DFT results

compound & symmetry & system & method & remark & result \\
\hline
PbCuSeF & P4/nmm & - & PBEsol & doubtful & static dielectric constant 49.7 \\
LuHfZr2N4 & P2/m & - & r2SCAN & - & density of states within about 0.2 eV of the Fermi level 0.268 states/eV per atom; shear modulus (Hill average) 170.6 GPa; Young's modulus (Hill average) 416.3 GPa; Poisson's ratio (Hill average) 0.220; longitudinal speed of sound in a polycrystal 6.861 km/s; transverse speed of sound in a polycrystal 4.109 km/s \\
TaPt2Cu & P4/mmm & - & LDA & - & computed band gap 0.00 eV \\
MnPd11 & Immm & no spin & LDA & doubtful: it includes the strain energy of another functional's geometry & energy relative to the ferromagnetic start 859.1 meV per Mn atom \\
CoAsO4 & C2/m & - & r2SCAN+rVV10 & doubtful & hole mass (harmonic mean over directions) 3.754 m_e \\
ordered Cd2Sn0.5Si0.5O4 & P2/m & pressure: 4.5 GPa & optB88-vdW & - & volume 12.0 Å³/atom \\
CaCu4Sb2 & P42/mnm & - & PET-MAD-S 1.6 (machine-learned potential) & - & elastic constant C44 29.93 GPa; Poisson's ratio (Hill average) 0.371; longitudinal speed of sound in a polycrystal 3.923 km/s; transverse speed of sound in a polycrystal 1.776 km/s; elastic Debye temperature 227.2 K \\
MoCl6 & P-31m & pressure: 2 GPa & HSE06+D3 & - & volume 23.2 Å³/atom \\